Calculated properties

NaTl-type LiZn [Fd-3m] | GGA-PBEsol (remark: not checked against measurements) | ballistic conductance per unit area across the (001) plane 0.905 ×10¹⁵ S/m² | ballistic conductance per unit area across the (110) plane 0.879 ×10¹⁵ S/m² | ballistic conductance per unit area across the (111) plane 0.906 ×10¹⁵ S/m² | orientation-averaged ballistic conductance per unit area 0.896 ×10¹⁵ S/m²
C₃≡Si• centre near the nitrided SiO2/4H-SiC interfaces on the polar faces, 0.7 Å into the 4H-SiC from interface 1, the Si face, (0001), of 4H-SiC against nitrided SiO2, total charge 0, reaction: Si-H → bare Si + H on a nearby anion | RPBE + transition-state theory with a kT/h prefactor (remark: one path at one site in one model; the same calculation in HSE06 missed its lab check) | log10(k_forward [s⁻¹]), ZPE included, at 125 °C -32.9 | log10(k_forward [s⁻¹]), ZPE included, at 400 °C -14.0 | base-10 logarithm of the reverse rate constant (s⁻¹) including zero-point energy at 125 °C 10.3 | base-10 logarithm of the reverse rate constant (s⁻¹) including zero-point energy at 400 °C 11.6
a-InGaZnO4 cooled at a rate of 3 × 10¹² K/s, O atom (bonded to 2 In, 1 Ga and 1 Zn; 3.20 Å from the defect) at an O vacancy holding one H (charge +1; as H on metal; the missing O was bonded to 1 Ga and 2 Zn; nearest metals Ga at 1.5 Å, Zn at 2.0 Å, Zn at 2.6 Å, Ga at 2.9 Å and Ga at 2.9 Å) | LAK on r2SCAN geometries (remark: such values missed their lab check; a learned potential made the glass; includes a lasting rearrangement of the glass) | C_Q(¹⁷O) 2.05 MHz
α-cristobalite SiO2(101) with 4.9 single silanols per nm², N atom (in C11H24N3Zr; bonded to H, 2 C and Zr; donating an H bond to O) of reacted ZrCp(NMe2)3 (turned into C11H24N3Zr (with H from the slab, on O)), coverage 0.61 per nm² | r2SCAN on r2SCAN+rVV10 geometries (remark: other products may be lower) | Bader effective charge of nitrogen in the ground state -1.20 e | atoms-in-molecules (AIM) charge on N with the core vacancy present and its charge counted -1.19 e | adsorbate's uptake of Bader electrons in response to core ionisation (overstates the charge transfer) 0.07
AlAs(110) surface without adsorbates, reaction P (adatom) + As (top layer) → P (top layer) + As (adatom) (incorporation of an adatom), surface supercell of 1.36 nm² | HSE06-D3(BJ)//r2SCAN+rVV10 (remark: not checked against measurements) | reaction energy for incorporation (negative = exothermic) -0.25 eV
reaction of the HF2⁻ anion with Y(OH)2(H2O)–OY(OH)2(H2O) (model compound for Y2O3) that cleaves the Y–O linkage in water, 3 additional explicit waters, etchant concentration 1 mol/L, via initial coordination of the entering group to the metal | PBE0-D3(BJ)/SMD//B3LYP-D4 (remark: this method missed its lab check; the change with temperature is unreliable; the metal has fewer neighbors than in many solids, so may react far more easily than its film; the metal may hold too few waters; ωB97M-V's barriers on metals are below measured ones; forms with a further bridge, which can be much lower, were left out) | log10 of the Eyring rate constant per bond (s⁻¹) at 80 °C and 1 M etchant 7.3
the first transition state in the aqueous cleavage of the Si-O bond of SiF2-O in the ring SiF2O(SiH2O)4 (a cluster model of SiO2) by acid hydrolysis with H3O⁺, 3 further explicit waters, etchant at 1 mol/L, associative path; at this point: Si-O forms | B3LYP-D4/C-PCM | Si-O bond distance (bond to the leaving group) 1.634 Å | imaginary frequency (absolute value) 141 cm^-1 | length of the forming Si–O bond 2.371 Å | attack angle relative to the bond to the leaving group 82 degrees
diamond (C), interstitial Mo atom (Mo_i) | DD-RSH-CAM (remark: a lower state may be missing; not converged with the cell's size; this method missed its lab check on levels) | zero-phonon line energy E_ZPL for capture of an electron by the defect with charge +1 4.57 eV | Franck–Condon shift for electron capture at charge +1 0.43 eV | average vibrational quantum for electron capture by a centre of charge +1 107 meV | lower limit on the Huang–Rhys factor for electron capture by a center of charge +1 4.0 | classical barrier for nonradiative electron capture in the +1 charge state 10.04 eV | vertical emission energy for radiative electron capture by the +1 state 4.14 eV